Compound	System	Functional	Shortest Te–H interatomic distance [angstrom]	Shortest Te–C interatomic distance [angstrom]
gaseous TeH(tBu)⁻	doublet, in loosely held pieces, anion of: (tert-butyl)hydridotellurium	ωB97X-D3(BJ)	1.663	4.253